DFT results

When Co on Ti's site in rutile TiO2 (space group P42/mnm) (charge -1, spin 2, about D2h symmetry, nucleus: O with 3 Ti at 1.94 to 1.99 Å, 4.5 Å from the atom with the most spin, mean of 2 alike) is calculated with PBEsol on HSE06 geometries (remark: the ground state is unsure; the sign means little, as η is near 1), the quadrupole coupling eQVzz/h of ¹⁷O is 1.05 MHz.
When a defect pair of zirconium at the hafnium position and titanium at the hafnium position (Zr_Hf–Ti_Hf) in monoclinic HfO2 (space group P21/c) (charge +1, spin 1/2, about C1 symmetry, nucleus: O with 3 Hf at 2.03 to 2.19 Å, 2.76 Å from the atom with the most spin) is calculated with r2SCAN on HSE06 geometries (remark: the sign means little, as η is near 1), the quadrupole coupling eQVzz/h of ¹⁷O is -1.42 MHz.
When nickel at the aluminum position (Ni_Al) in α-Al2O3 (charge 0, spin 1/2, about C1 symmetry, nucleus: O with 3 Al at 1.84 to 1.94 Å and 1 Ni at 1.94 Å, 1.94 Å from the atom with the most spin) is calculated with r2SCAN on HSE06 geometries (remark: the sign means little, as η is near 1), the quadrupole coupling eQVzz/h of ¹⁷O is -3.30 MHz.
We ran r2SCAN on HSE06 geometries on a defect pair of the sodium interstitial and carbon at the silicon position (Na_i–C_Si) in low quartz (SiO2) (charge 0, spin 1/2, about C1 symmetry, nucleus: O with 1 C at 1.38 Å, 1 Si at 1.65 Å and 1 Na at 2.28 Å, 1.38 Å from the atom with the most spin) and found that its quadrupole coupling eQVzz/h of ¹⁷O is -8.90 MHz and its net spin on the atom (in its Voronoi cell) is 0.078 electrons.
When a defect pair of silicon at the zirconium position and carbon at the oxygen position (Si_Zr–C_O) in monoclinic ZrO2 (space group P21/c) (charge +3, spin 1/2, on the O site with 3 Zr at a mean 2.09 Å, about C1 symmetry, nucleus: O with 1 C at 1.33 Å and 2 Zr at 2.13 to 2.35 Å, 1.33 Å from the atom with the most spin) is calculated with r2SCAN on HSE06 geometries, the quadrupole coupling eQVzz/h of ¹⁷O is -7.22 MHz and the net spin on the atom (in its Voronoi cell) is 0.118 electrons.
When W on Ti's site in tetragonal SrTiO3 (space group I4/mcm) (charge +1, spin 1/2, about C1 symmetry, nucleus: O with 1 W at 1.94 Å, 1 Ti at 2.03 Å and 2 Sr at 2.73 to 2.77 Å, 1.94 Å from the atom with the most spin) is calculated with r2SCAN on HSE06 geometries (remark: some of the distortion may be the host's own), the quadrupole coupling eQVzz/h of ¹⁷O is -1.39 MHz and the net spin on the atom (in its Voronoi cell) is 0.029 electrons.
We ran r2SCAN on HSE06 geometries on a defect pair of zinc at the gallium position and sulfur at the oxygen position (Zn_Ga–S_O) in β-Ga2O3 (charge 0, spin 1/2, on the Ga site with 4 O at a mean 1.84 Å and the O site with 3 Ga at a mean 1.91 Å, about Cs symmetry, nucleus: O with 2 Ga at 1.81 to 1.87 Å and 1 Zn at 1.87 Å, 3.02 Å from the atom with the most spin, mean of 2 alike) (remark: this charge is never the stable one) and found that its quadrupole coupling eQVzz/h of ¹⁷O is 5.76 MHz and its net spin on the atom (in its Voronoi cell) is 0.048 electrons.
When a defect pair of an oxygen-site vacancy and titanium at the hafnium position (V_O–Ti_Hf) in HfSiO4 (space group I41/amd) (charge +1, spin 1/2, about Cs symmetry, nucleus: O with 1 Si at 1.62 Å, 1 Ti at 2.02 Å and 1 Hf at 2.20 Å, 2.02 Å from the atom with the most spin) is calculated with r2SCAN on HSE06 geometries (remark: the sign means little, as η is near 1), the quadrupole coupling eQVzz/h of ¹⁷O is -2.46 MHz.
When a defect pair of sodium at the zinc position and silver at the zinc position (Na_Zn–Ag_Zn) in wurtzite ZnO (charge -1, spin 1/2, about Cs symmetry, nucleus: O with 3 Zn at 1.94 to 1.95 Å and 1 Ag at 2.26 Å, 2.26 Å from the atom with the most spin, mean of 2 alike) is calculated with PBEsol on HSE06 geometries (remark: sensitive to the k-mesh; the sign means little, as η is near 1), the quadrupole coupling eQVzz/h of ¹⁷O is -1.07 MHz.
We ran DD-PBE0 on HSE06 geometries on silicon at the yttrium position (Si_Y) in cubic Y2O3 (charge 0, spin 1/2, on the Y site with 6 O at a mean 2.28 Å, about C1 symmetry, nucleus: O with 4 Y at 2.21 to 2.30 Å, 4.17 Å from the atom with the most spin) (remark: this charge is never the stable one; the sign means little, as η is near 1) and found that its quadrupole coupling eQVzz/h of ¹⁷O is 0.81 MHz.
We ran r2SCAN on HSE06 geometries on Al on Si's site next to Al on Si's site in ZrSiO4 (space group I41/amd) (charge -1, spin 1/2, about Cs symmetry, nucleus: O with 1 Al at 1.81 Å and 2 Zr at 2.22 to 2.34 Å, with the most spin) (remark: this charge is never the stable one) and found that its quadrupole coupling eQVzz/h of ¹⁷O is -10.7 MHz and its net spin on the atom (in its Voronoi cell) is 0.651 electrons.
When F on O's site next to a vacancy of Mg in MgO (space group Fm-3m) (charge +2, spin 3/2, about C2v symmetry, nucleus: O with 5 Mg at 2.06 to 2.08 Å, 3.01 Å from the atom with the most spin, mean of 2 alike) is calculated with r2SCAN on HSE06 geometries (remark: HSE06, which gave the structure, may spread the hole too far), the quadrupole coupling eQVzz/h of ¹⁷O is -2.30 MHz and the net spin on the atom (in its Voronoi cell) is 0.221 electrons.